{"formula": "atomic F adsorbed on α-cristobalite SiO2(101) with 4.9 single silanols per nm²", "case": "coverage 0.61 per nm², reacted: HF (with H from the surface, unbound)", "xc": "ωB97M-V//r2SCAN+rVV10", "remark": "the same calculation in r2SCAN+rVV10 missed its lab check; other products may be lower", "adsorption energy with surface reaction, referenced to the gas-phase molecule (exothermic negative) [eV]": -0.93}
{"formula": "Hf(NMe2)4 adsorbed on aminated monoclinic HfO2(001), with 3.8 bridging NH2 and 3.8 bridging OH per nm²", "case": "coverage 0.95 per nm², reacted: HfC8H25N4 (with H from the surface, on N and O)", "xc": "RPBE-D3//r2SCAN+rVV10", "remark": "not checked against measurements; the surface is metastable, as it has a lower form; other products may be lower", "adsorption energy with surface reaction, referenced to the gas-phase molecule (exothermic negative) [eV]": -1.86}
{"formula": "iPrOH adsorbed on bare θ-TaN(0001), ending in Ta", "case": "coverage 1.12 per nm², reacted: split into C3H7O (on Ta) and H (on Ta), 1 O-H bond opened", "xc": "rev-vdW-DF2", "remark": "the same calculation in r2SCAN+rVV10 missed its lab check; the surface is metastable, as it has a lower form; other products may be lower", "adsorption energy with surface reaction, referenced to the gas-phase molecule (exothermic negative) [eV]": -4.20}
{"formula": "H2S adsorbed on bare monoclinic ZrO2(001)", "case": "coverage 0.93 per nm², reacted: split into SH (on Zr) and H (on O), 1 S-H bond opened", "xc": "rev-vdW-DF2//r2SCAN+rVV10", "remark": "not checked against measurements; the surface is metastable, as it has a lower form; other products may be lower", "adsorption energy with surface reaction, referenced to the gas-phase molecule (exothermic negative) [eV]": -2.06}
{"formula": "HCOOH adsorbed on hydroxylated hexagonal La2O3(0001), with 10.0 OH per nm²", "case": "coverage 0.83 per nm², reacted: split into CHO2 (on La) and H (on O), 1 O-H bond opened", "xc": "r2SCAN+rVV10", "remark": "not checked against measurements; one of several forms of this termination; the surface is metastable, as it has a lower form; other products may be lower", "adsorption energy with surface reaction, referenced to the gas-phase molecule (exothermic negative) [eV]": -1.88}
{"formula": "B2H6 adsorption complex on OH-covered amorphous InGaZnO4, with 6.9 OH groups/nm²", "case": "coverage 0.86 per nm², reacted: split into B2H5 (on O) and H (on Ga), 1 B-H bond opened", "xc": "r2SCAN+rVV10", "remark": "not checked against measurements; one small patch, and a learned potential made the glass; the surface is metastable, as it has a lower form; other products may be lower", "adsorption energy with surface reaction, referenced to the gas-phase molecule (exothermic negative) [eV]": -1.45}
{"formula": "acetylacetone (enol) adsorbed on Si0.5Ge0.5(100), with OH on each dimer's Si and H on its Ge, on alternate sides of the row", "case": "coverage 0.82 per nm², reacted: 1 of its O on 1 Si, 1 of its C on 1 Ge, inserted into a surface bond, and in the surface 1 Ge-Si bond opened", "xc": "r2SCAN+rVV10", "remark": "not checked against measurements; one random arrangement of the alloy; other products may be lower", "adsorption energy with surface reaction, referenced to the gas-phase molecule (exothermic negative) [eV]": -1.02}
{"formula": "trisilylamine adsorbed on bare Mo(110)", "case": "coverage 0.89 per nm², reacted: split into Si3NH7 (on Mo) and 2 × H (on Mo), 2 Si-H bonds opened", "xc": "vdW-DF2", "remark": "the same calculation in r2SCAN+rVV10 missed its lab check; other products may be lower", "adsorption energy with surface reaction, referenced to the gas-phase molecule (exothermic negative) [eV]": -3.02}
{"formula": "trisilylamine adsorbed on bare α-Al2O3(0001)", "case": "coverage 0.73 per nm², reacted: split into Si3NH8 (on Al and O) and H (on Al), 1 Si-H bond opened", "xc": "rev-vdW-DF2//r2SCAN+rVV10", "remark": "not checked against measurements; other products may be lower", "adsorption energy with surface reaction, referenced to the gas-phase molecule (exothermic negative) [eV]": -2.34}
{"formula": "ZrCp(NMe2)3 adsorbed on hydroxylated wurtzite ZnO(10-10), with 3.0 terminal OH, 3.0 bridging OH and 3.0 H2O per nm²", "case": "coverage 0.75 per nm², reacted: ZrC11H24N3 (with H from the surface, on O)", "xc": "RPBE-D3//r2SCAN+rVV10", "remark": "not checked against measurements; other products may be lower", "adsorption energy with surface reaction, referenced to the gas-phase molecule (exothermic negative) [eV]": -1.55}
{"formula": "EtCOOH adsorbed on Si(100)-(2×1), with one H on each dimer atom", "case": "coverage 0.85 per nm², reacted: 1 of its O on 1 Si, 1 of its C on 1 Si, inserted into a surface bond, and in the surface 1 Si-Si bond opened", "xc": "r2SCAN+rVV10", "remark": "not checked against measurements; other products may be lower", "adsorption energy with surface reaction, referenced to the gas-phase molecule (exothermic negative) [eV]": -0.67}
{"formula": "hexafluoroacetylacetone (enol) adsorbed on amorphous Si2N2O with 1.7 NH2, 3.4 OH and 3.4 NH per nm²", "case": "coverage 0.85 per nm², reacted: split into C5HO2F6 (unbound) and H (on N), 1 O-H bond opened", "xc": "ωB97M-V//r2SCAN+rVV10", "remark": "not checked against measurements; one small patch, and a learned potential made the glass; the surface is metastable, as it has a lower form; other products may be lower", "adsorption energy with surface reaction, referenced to the gas-phase molecule (exothermic negative) [eV]": -0.97}